We ran TASK on P replacing In near the interface of Al2O3 on In-terminated InP(001) (at 0.4 Å into InP off interface 1, the cation-terminated InP (001) upper face bordering Al2O3, with bonds to 3 O and 2 P) (remark: one site in one model; shallow levels aren't counted; includes a wider rearrangement of the stack; a charge may be bound only by the small cell) and found that its stable charge with the Fermi level at the VBM of InP is 2 e and its stable charge with the Fermi level at the CBM of InP is -2 e.